Simulation summary

With PBEsol, we obtain for orthorhombic Y$_{2}$LuZn$_{6}$Al$_{6}$ in No. 69 a ρ of 5.683 g/cc, a mean nearest-neighbour distance of 2.570 angstrom, a unit-cell parameter a of 5.683 angstrom, a lattice constant b of 10.93 angstrom, a c-axis length of 17.06 angstrom and an average Lu-site bond length (16 nearest neighbors) of 3.229 angstrom. Calculations on W2Ru5 in R-3m (+2.4% biaxial strain in the (0001) plane, other dimensions held) with vdW-DF3-opt1 yield a density of states N(E) averaged over approximately E$_{F}$ ± 0.2 eV of 1.189 states/eV per atom.